Computed values

rev-vdW-DF2 predicts that Si2H6 adsorbed on Rh(111) precovered with 1.9 acac per nm² (1.57 nm² cell, acac: acetylacetonate) (remark: an adsorbed state may be short-lived; only a state on top of the layer, and a chemisorbed one may have been missed; it may split as it lands) has a Bader charge on the adsorbate (net) of 0.01 e, a ΔWF on adsorption of 0.11 eV and an ω_max of the adsorbate (harmonic) of 2173 1/cm. r2SCAN+rVV10 gives EtOH adsorbed on amorphous SiO2 with 4.1 F per nm² (molecular adsorbate, areal density 0.69 nm⁻²) (remark: one small patch, and a learned potential made the glass; the surface is metastable, as it has a lower form) a Bader charge on the adsorbate (net, positive for electron loss) of 0.01 e and a vacuum energy level shift on adsorption of -0.08 eV. rev-vdW-DF2 predicts that Ru(acac)2(CO)2 adsorbed on Ru(0001) precovered with 7.5 H per nm² (1.59 nm² cell, acac: acetylacetonate) has a Bader charge on the adsorbate (net) of -1.03 e, a ΔWF on adsorption of -1.21 eV and an ω_max of the adsorbate (harmonic) of 3118 1/cm. r2SCAN+rVV10 predicts that SiH4 adsorbed on fluorinated α-Al2O3(0001), with 5.1 terminal F and 5.1 bridging F per nm² (coverage 0.73 per nm², intact) has a Bader charge on the adsorbate (net, positive for electron loss) of 0.03 e and a vacuum energy level shift on adsorption of -0.24 eV. r2SCAN+rVV10 gives benzaldehyde adsorbed on amorphous HfO2 with 6.7 OH per nm² (coverage 0.84 per nm², intact) (remark: one small patch, and a learned potential made the glass) a Bader charge on the adsorbate (net, positive for electron loss) of 0.02 e and a vacuum energy level shift on adsorption of -0.47 eV. r2SCAN+rVV10 gives octafluorocyclobutane adsorbed on Mo(110), with half a layer of O in threefold hollows (2×1) (coverage 0.89 per nm², intact) a Bader charge on the adsorbate (net, positive for electron loss) of -0.05 e and an adsorbate-induced work-function shift, Δφ of -0.15 eV. rev-vdW-DF2 gives Mo(C6H6) on the Si-precovered (9.7 atoms nm⁻²), Si-terminated tetragonal MoSi2(112) surface (surface cell area 1.24 nm²) (remark: the surface itself rearranges; the layer rearranges into a lower form than its reference; the layer has a lower arrangement that the search missed) a Bader charge on the adsorbate (net) of 0.31 e, a ΔWF on adsorption of -0.66 eV and an ω_max of the adsorbate (harmonic) of 3104 1/cm. rev-vdW-DF2 predicts that Me-amd adsorbed on Al/Ni-terminated NiAl(110) precovered with 5.3 Al(CH3) per nm² (0.94 nm² cell, Me-amd: N,N'-dimethylacetamidinate) (remark: an adsorbed state may be short-lived) has a Bader charge on the adsorbate (net) of -0.80 e, a ΔWF on adsorption of -0.49 eV and an ω_max of the adsorbate (harmonic) of 3082 1/cm. r2SCAN+rVV10 predicts that clean NiSi(010) with adsorbed SiH2, face indexed in Pnma with b the shortest axis (molecular adsorbate, areal density 0.89 nm⁻²) (remark: the thin slab distorts; the surface is metastable, as it has a lower form; at best metastable, as a reacted form is lower in r2SCAN+rVV10; a bond of the surface opens) has a Bader charge on the adsorbate (net, positive for electron loss) of 0.16 e and an adsorbate-induced work-function shift, Δφ of 0.08 eV. rev-vdW-DF2 gives SiH2 adsorbed on the Si-terminated TiSi(210) surface (b < c < a) a Bader charge on the adsorbate (net) of -0.37 e, a ΔΦ_ads at an area of 0.97 nm² per adsorbate of -0.02 eV and an ω_max of the adsorbate (harmonic) of 2092 1/cm. r2SCAN+rVV10 predicts that S(ads) on bare Ir(111), atomic adsorption (coverage of 0.98 × 10¹⁴ cm⁻²) has a Bader charge on the adsorbate (net, positive for electron loss) of -0.25 e, an adsorbate-induced work-function shift, Δφ of -0.12 eV and an absolute Hirshfeld spin moment of the adsorbate of 0.00 Bohr magnetons. r2SCAN+rVV10 predicts that Hf(NMe2)4 adsorbed on bare wurtzite ZnO(10-10) (molecular adsorbate, areal density 0.54 nm⁻²) has a Bader charge on the adsorbate (net, positive for electron loss) of 0.28 e and a vacuum energy level shift on adsorption of -0.78 eV. rev-vdW-DF2 gives PF adsorbed on CsCl-type RuSi(110) with Ru/Si termination a Bader charge on the adsorbate (net) of -0.51 e, a ΔΦ_ads at an area of 0.97 nm² per adsorbate of 0.14 eV and an ω_max of the adsorbate (harmonic) of 782 1/cm. r2SCAN+rVV10 gives RuCp2 adsorbed on amorphous Si2N2O with 1.7 NH2, 3.4 OH and 3.4 NH per nm² (coverage 0.85 per nm², intact) (remark: one small patch, and a learned potential made the glass; the surface is metastable, as it has a lower form) a Bader charge on the adsorbate (net, positive for electron loss) of 0.05 e and a vacuum energy level shift on adsorption of -0.43 eV. r2SCAN+rVV10 gives HF on fluorinated anatase TiO2(101), 5.2 terminal + 5.2 bridging F per nm² (molecular adsorbate, areal density 0.86 nm⁻²) a Bader charge on the adsorbate (net, positive for electron loss) of -0.01 e and a vacuum energy level shift on adsorption of 0.08 eV. rev-vdW-DF2 predicts that RuH2(PF3) adsorbed on Al-terminated RuAl(100) precovered with 7.4 Al per nm² (1.07 nm² cell) has a Bader charge on the adsorbate (net) of -3.09 e, a ΔWF on adsorption of 0.74 eV and an ω_max of the adsorbate (harmonic) of 1602 1/cm. rev-vdW-DF2 predicts that adsorbed TaNF4 on ε-TaN(10-11) (N termination) has a Bader charge on the adsorbate (net) of -1.47 e, a ΔΦ_ads at an area of 1.12 nm² per adsorbate of 1.00 eV and an ω_max of the adsorbate (harmonic) of 855 1/cm. r2SCAN+rVV10 gives SiF4 adsorbed on bare AlN(10-10) (coverage 1.08 per nm², intact) (remark: at best metastable, as a reacted form is lower in r2SCAN+rVV10) a Bader charge on the adsorbate (net, positive for electron loss) of -0.10 e and a vacuum energy level shift on adsorption of -0.63 eV. r2SCAN+rVV10 predicts that TMSCl adsorbed on the clean Ti(0001) surface (molecular adsorbate, areal density 0.84 nm⁻²) (remark: the slab's magnetism is unchecked; the slab's magnetism is probably much exaggerated; at best metastable, as a reacted form is lower in r2SCAN+rVV10; some Bader basins are ill defined) has a Bader charge on the adsorbate (net, positive for electron loss) of -0.17 e. r2SCAN+rVV10 predicts that Si2Cl6 adsorbed on Si(111), with one H on each top Si atom (coverage 0.87 per nm², intact) has a Bader charge on the adsorbate (net, positive for electron loss) of -0.01 e and a vacuum energy level shift on adsorption of -0.04 eV. rev-vdW-DF2 predicts that adsorbed SiHCl2 on the Ni-terminated (100) surface of δ-Ni2Si (axis convention b < a < c) has a Bader charge on the adsorbate (net) of -0.03 e, a ΔΦ_ads at an area of 1.05 nm² per adsorbate of 0.16 eV and an ω_max of the adsorbate (harmonic) of 1564 1/cm. rev-vdW-DF2 gives Mo((CH3)3CN)(N(CH3)2) adsorbed on Mo/N-terminated β-Mo2N(001) (remark: the program warned about an electronic state) a Bader charge on the adsorbate (net) of -0.61 e, a ΔΦ_ads at an area of 1.08 nm² per adsorbate of -0.93 eV and an ω_max of the adsorbate (harmonic) of 3032 1/cm. rev-vdW-DF2 gives Al(C2H5)2 on Al/Sc-terminated Al3Sc(111) a Bader charge on the adsorbate (net) of -0.03 e, a ΔΦ_ads at an area of 1.16 nm² per adsorbate of -0.22 eV and an ω_max of the adsorbate (harmonic) of 2980 1/cm. rev-vdW-DF2 gives CH3C(CH)NC adsorbed on Ni(111) a Bader charge on the adsorbate (net) of -0.72 e, a ΔΦ_ads at an area of 0.85 nm² per adsorbate of -0.58 eV and an ω_max of the adsorbate (harmonic) of 3042 1/cm. r2SCAN+rVV10 gives benzaldehyde adsorbed on bare α-MoO3(010) (molecular adsorbate, areal density 0.77 nm⁻²) a Bader charge on the adsorbate (net, positive for electron loss) of 0.04 e and a vacuum energy level shift on adsorption of -1.09 eV. rev-vdW-DF2 gives CCHCO adsorbed on Co(0001) a Bader charge on the adsorbate (net) of -1.08 e, a ΔΦ_ads at an area of 0.85 nm² per adsorbate of -0.05 eV and an ω_max of the adsorbate (harmonic) of 3022 1/cm. rev-vdW-DF2 predicts that CH3CC adsorbed on the Si-terminated NiSi2(111) surface has a Bader charge on the adsorbate (net) of -1.44 e, a ΔΦ_ads at an area of 1.15 nm² per adsorbate of -0.25 eV and an ω_max of the adsorbate (harmonic) of 3003 1/cm. rev-vdW-DF2 gives PH on Al/Rh-terminated RhAl(110) a Bader charge on the adsorbate (net) of -0.41 e, a ΔΦ_ads at an area of 1.01 nm² per adsorbate of 0.06 eV and an ω_max of the adsorbate (harmonic) of 1901 1/cm. r2SCAN+rVV10 predicts that WF6 adsorbed on Ge(100)-(2×1), with one OH and one H on each dimer, and every OH on the same side of the row (coverage 0.78 per nm², intact) has a Bader charge on the adsorbate (net, positive for electron loss) of -0.27 e and a vacuum energy level shift on adsorption of 0.72 eV. rev-vdW-DF2 predicts that Co(CH3NC(CH3)NCH2) adsorbed on Co/Si-terminated CoSi2(110) has a Bader charge on the adsorbate (net) of -1.30 e, a ΔΦ_ads at an area of 1.21 nm² per adsorbate of -1.20 eV and an ω_max of the adsorbate (harmonic) of 3075 1/cm. rev-vdW-DF2 predicts that adsorbed W(C2H4)Br on W(110) has a Bader charge on the adsorbate (net) of -0.94 e, a ΔΦ_ads at an area of 1.14 nm² per adsorbate of -0.63 eV and an ω_max of the adsorbate (harmonic) of 2894 1/cm. r2SCAN+rVV10 predicts that H2 adsorbed on β-Si3N4(0001) carrying 6.0 F atoms and 6.0 NH groups per square nanometre (molecular adsorbate, areal density 0.67 nm⁻²) has a Bader charge on the adsorbate (net, positive for electron loss) of 0.01 e and a vacuum energy level shift on adsorption of -0.01 eV.